Calculated properties

one Cr atom on free-standing pristine monolayer h-BN, at 2% biaxial tension / RPBE on r²SCAN+rVV10 geometries (remark: not checked against measurements; assumes that the spin changes freely) / barrier to pass through the sheet from where it lands: 5.54 eV
(111) surface of β-PbF2, ligand transfer F* + SiHCl(CH3)2 → Cl* + SiHF(CH3)2, which hands Cl to a top Pb atom (originally bonded to 7 F), surface area of 1.35 nm² per cell / rev-vdW-DF2//r²SCAN+rVV10 (remark: not checked against measurements; may include a rearrangement of the surface; other bonds change too) / reaction energy (from the most strongly bound state found to the separated products): 0.57 eV
amorphous In-Ga-Zn oxide (In:Ga:Zn = 1:4:1), Zn atom (bonded to 4 O; 3.76 Å from the defect) at an O vacancy holding one H (charge -1; as H on metal; the missing O was bonded to 1 In, 1 Ga and 1 Zn; nearest metals Ga at 1.5 Å, In at 1.8 Å, Zn at 2.3 Å, In at 3.4 Å and Ga at 3.6 Å) / HSE06 on r²SCAN geometries (remark: such values missed their lab check; a learned potential made the glass; metals trap two of the electrons, and in HSE06 such forms are almost never as stable as charge +1; the sign means little, as η is near 1) / quadrupole coupling C_Q of ⁶⁷Zn: 21.8 MHz
the aqueous oxidation of the Si-Si bond of SiH2(SiH3)-SiH3 (a cluster model of silicon) by HO2⁻, no further explicit waters, etchant at 1 mol/L, an alternative to the lowest path found, multistep oxidation / LC-ωPBE-D3(BJ)/SMD//B3LYP-D4 (remark: this method missed its lab check; rough, as a constrained structure stands in for a saddle; with so few waters the barrier may be far off) / Gibbs energy barrier at 25 °C (largest rise from the reactants or any minimum reached first): 50.4 kJ/mol
polar orthorhombic (Pca21) HfO2 with Y on 12.5% of the cation sites and W on 6.25% of the cation sites, stress-free, one quasi-random Hf26Y4W2O64 cell, single domain, axis 1 the long one and 3 along the polarization as counted from fluorite / DFT-PBEsol (remark: not checked against measurements) / piezoelectric constant e33: -1.56 C/m² / piezoelectric constant e31: -2.00 C/m² / piezoelectric constant e32: -1.55 C/m² / piezoelectric constant e15: -0.29 C/m² / piezoelectric constant e24: 0.62 C/m²
Si• dangling bond, back-bonded to C, C and O, near the SiO2/3C-SiC(001) interface, 0.7 Å into the 3C-SiC from interface 1 / DFT-HSE06 (remark: one site in one model) / net spin moment (charge state 0): 1 μB / length of the Si atom's shortest bond, to O (charge state 0): 1.657 Å / intrinsic atomic orbital (IAO) charge of the Si atom (charge state 0): 1.00 e / largest Hirshfeld spin of one atom, on Si (charge state 0): 0.57 μB
gas-phase dissociation Pt(MeCp)Me2(NH2) → PtMe2(NH2) + MeCp / B2GP-PLYP-D3(BJ)//ωB97X-D3(BJ) (remark: not checked against measurements) / bond dissociation energy at 0 K: 2.81 eV
the aqueous cleavage of the Ge-Ge bond of Ge(OH)3-GeH3 (a cluster model of germanium) by HF2⁻ with NH4⁺, 3 further explicit waters, etchant at 1 mol/L, its parts already together, associative path / ωB97M-V/SMD//B3LYP-D4 (remark: this method missed its lab check) / Gibbs energy of the product complex relative to the separated reactants (25 °C): -11.7 kJ/mol